{"formula": "otherwise saturated H/Si(001)-(2×1) surface", "case": "reaction AlCl3(g) → AlCl2* + Cl* (dissociative adsorption) at the two atoms of one dimer (bare Si and bare Si), 2.36 nm² supercell", "xc": "r²SCAN+rVV10", "remark": "the saddle may be that of another motion", "zero-point correction to the activation barrier (from the adsorbed state) [eV]": 0.00, "zero-point correction to the transition-state energy (relative to the separated reactants) [eV]": 0.03}
{"formula": "α-cristobalite SiO2(101) with 4.9 single silanols per nm²", "case": "etch step (*O)2(*S)SiF + H2O(g) → (*O)(*S)SiF(OH) + *OH (H2O breaking the Si-O back bond; S in place of one of the site's O neighbours), 1.63 nm² cell", "xc": "r²SCAN+rVV10", "zero-point correction to the activation barrier (from the adsorbed state) [eV]": -0.09, "zero-point correction to the transition-state energy (relative to the separated reactants) [eV]": 0.00, "zero-point correction to the adsorption energy before reaction [eV]": 0.09, "zero-point correction to the reaction energy (from the separated reactants to the product) [eV]": 0.09}